DFT results

## CuGa2AsTe2 (I-4m2), (100) surface, 8.3 Å film
r2SCAN+rVV10+SOC results
remark: doubtful: it includes the strain energy of another functional's geometry
surface energy: 0.62 J/m2

## Ag5F3Br2 (C2/m), (100) surface, 20.6 Å film
HSEsol+SOC results
electron affinity: 5.34 eV

## Ti2GaGe3 (Amm2), neutral Ga vacancy (VGa), cell size N_atoms = 54
HSEsol results
density of states within about 0.4 eV of the Fermi level: 0.307 states/eV per atom

## stibnite diantimony trisulfide (Pnma), Hf dopant on a Sb site (HfSb) (3-fold site), 1/16 substitution
r²SCAN results
calculated widest gap near the Fermi level: 1.171 eV
calculated gap between filled and empty levels: 0.000 eV
measured: undoped Sb2S3 (antimonite, Pnma): band gap = 1.7 eV

## K4ZnBi2 (C2221), Te dopant on a Bi site (TeBi), 1/8 substitution
WC results
calculated gap between filled and empty levels: 0.000 eV

## LuPo (Fm-3m), La substituting for Lu, 1 in 16
r2SCAN+D3(BJ) results
density of states within about 0.4 eV of the Fermi level: 0.652 states/eV per atom

## BaLa3 (R-3m), (10-10) surface, 10.8 Å film
AM05 results
calculated band gap: 0.00 eV

## δ-Al3Ni2, Mg dopant on a Ni site (MgNi), 1/12 substitution
PBEsol results
lattice constant a: 4.038 Å
lattice constant c: 4.922 Å
mean distance from the doped site to its 11 nearest neighbours: 2.665 Å
change in volume per atom: 3.084 %

## K4OBr2 (I4/mmm), (100) surface, 12.8 Å film
PBEsol+D3 results
ionization potential: 2.19 eV

## Hf2GaN (P63/mmc), neutral Hf vacancy (VHf), cell size N_atoms = 32
r²SCAN results
mean outward shift of the defect site's first shell of neighbours: 0.095 Å
largest shift of a host atom: 0.148 Å

## Ag5Te2Se (C2/c), (010) face, 13.4-Å-thick slab
r²SCAN results
mean distance to the nearest neighbour: 2.631 Å
distance between the film's outermost nuclei: 10.81 Å
shortest distance between two atoms: 2.468 Å

## In2Ga2AlSb5 (I-4m2)
HSE06 results
calculated band gap: 0.72 eV

## CsGaBiH (P3m1)
MGGAC results
electron effective mass: 0.06 m_e

## ErH3O3 (P63/m)
PBEsol results
remark: not the ground state
largest spin moment on one atom: 2.893 μB

## edgarite (Nb3FeS6), Zn dopant on a Fe site (ZnFe), 1/4 substitution
r²SCAN results
remark: doubtful: the run may have ended in a false, metastable or unconverged electronic or spin state
lattice constant a: 5.782 Å
lattice constant c: 11.91 Å
mean distance from the doped site to its 6 nearest neighbours: 2.489 Å
change in volume per atom: 1.716 %

## CuNi2GeO6 (R3)
r²SCAN results
remark: doubtful
density of states within about 0.4 eV of the Fermi level: 0.302 states/eV per atom
spin polarisation near the Fermi level: 99.51 %
largest spin moment on one atom: 1.431 μB

## Mn2Pd6Ag (C2/m), (100) surface, 16.4 Å film
PBEsol results
remark: not the ground state
surface energy: 1.92 J/m2

## RhAsTe (P213)
r²SCAN results
calculated smallest direct gap: 1.082 eV

## In6GaSn2 (C2/m), (100) face, 6.2-Å-thick slab
optB88-vdW results
remark: doubtful
density of states within about 0.2 eV of the Fermi level: 0.408 states/eV per atom

## BaSrNi4Zn6 (Amm2)
SevenNet-l3i5 (machine-learned potential) results
shear modulus (Hill average): 23.69 GPa
Young's modulus (Hill average): 64.31 GPa
highest zone-centre vibration of the computed cell: 260.3 cm⁻¹
energy of mixing from SrNi2Zn3 and BaNi2Zn3 in the Cmcm structure: 1.833 meV/atom
Poisson's ratio (Hill average): 0.357
longitudinal speed of sound in a polycrystal: 4.019 km/s

## Mg6Pt2Ag (P-3m1), (10-10) face, 4.0-Å-thick slab
HSE06 results
work function: 3.09 eV

## calcium scandium oxide (I41/amd), P dopant on an O site (PO), 1/16 substitution
revM11 results
calculated widest gap near the Fermi level: 3.315 eV
calculated gap between filled and empty levels: 0.000 eV
net spin moment of the cell: 1 μB
largest spin moment on one atom: 0.374 μB

## KAg2SbSe4 (I-42m), (100) surface, 14.0 Å film
HSE06 results
remark: doubtful: the cells may differ in a second way, such as a distortion that only some of them made, so their differences needn't come from the stated change
mean distance to the nearest neighbour: 2.626 Å

## YTe2, (100)-oriented slab, about 11 Å thick, with selenium in place of the outermost tellurium
LDA results
work function: 5.87 eV